{"compound": "Tl3AsTe3", "space_group": "P213", "system": "temperature: 300", "method": "r²SCAN+rVV10", "κph ∥ c (300 K, BTE, r2SCAN) [W/m-K]": 0.23}
{"compound": "delafossite LaCuO2", "system": "temperature: 300", "method": "DFT (r2SCAN)", "κph ∥ c (300 K, BTE, r2SCAN) [W/m-K]": 20.30}
{"compound": "ordered Hg0.5Zn0.5S", "space_group": "I-42d", "system": "temperature: 300", "method": "r²SCAN+rVV10", "κph ∥ c (300 K, BTE, r2SCAN) [W/m-K]": 1.15}
{"compound": "Sr4Ge3O10", "space_group": "I4/mmm", "system": "temperature: 300", "method": "DFT (r2SCAN)", "κph ∥ c (300 K, BTE, r2SCAN) [W/m-K]": 4.68}
{"compound": "TiAuIn", "space_group": "F-43m", "system": "temperature: 300", "method": "DFT (r2SCAN)", "κph ∥ c (300 K, BTE, r2SCAN) [W/m-K]": 13.15}
{"compound": "MgAl2Te4", "space_group": "I4/m", "system": "temperature: 300", "method": "r²SCAN+rVV10", "κph ∥ c (300 K, BTE, r2SCAN) [W/m-K]": 5.32}
{"compound": "stannite Cu2HgSiTe4", "system": "temperature: 300", "method": "DFT (r2SCAN)", "κph ∥ c (300 K, BTE, r2SCAN) [W/m-K]": 2.18}
{"compound": "Y2CF2", "space_group": "P-3m1", "system": "temperature: 300, grain: 20", "method": "DFT (r2SCAN)", "κph ∥ c (300 K, BTE, r2SCAN) [W/m-K]": 5.44}